DFT results

monoclinic calcium D-gluconate (space group C2, no. 5), (001) slab, terminated by H over O, from the bulk band edges; r²SCAN+rVV10; EA 0.86 eV
tetragonal CuGa₂S₄ (space group P-42m, no. 111), (001) slab, terminated by 2 S over 2 Ga; r2SCAN; work function φ 6.39 eV
monoclinic Ag₂Al₂TeS₃ (space group C2, no. 5), Ni-for-Al substitution (NiAl); r²SCAN with HSE06 band edges (remark: further charges may be stable); unpaired-spin count for q = 0 3; unpaired-spin count for q = -1 2
gallium mononitride, pair made of a Zn-for-Ga substitution and a Mn-for-Ga substitution (ZnGa–MnGa); r2SCAN; E(+1/0) - E_VBM 0.82 eV; E(0/-1) - E_VBM 1.25 eV; E(-1/-2) - E_VBM 2.09 eV
Li2CoSnS4 (space group Pc), (010) surface, ending in S over LiCoS; r2SCAN; γ_surf 0.46 J/m²
orthorhombic Ru₂Zn₃Sn₂ (space group Pnma, no. 62), (100) slab, terminated by ZnSn (out of RuZnSn₂) over RuSn (out of RuZnSn₂), Zn, RuZn, RuZn, Zn, RuZnSn₂, RuZnSn₂ and Zn; r2SCAN; Zn surface-atom displacement along the outward normal, referenced to the slab center -0.42 Å; Sn surface-atom displacement along the outward normal, referenced to the slab center -0.05 Å
orthorhombic ordered CdTe₀.₂₅Se₀.₇₅ (space group Pmm2, no. 25), F-for-Se substitution (FSe), site 1d at 0.5 0.5 0.28, in the growth that favours it most; r²SCAN+rVV10 with HSE06 band edges; formation energy at the VBM for charge state +1 0.21 eV; formation energy at the VBM for charge state 0 1.48 eV; formation energy at the VBM for charge state -1 2.88 eV
tetragonal Sc₅Rh₄Si₁₀ (space group P4/mbm, no. 127), (100) slab, terminated by Sc over Si; r2SCAN; work function φ 3.73 eV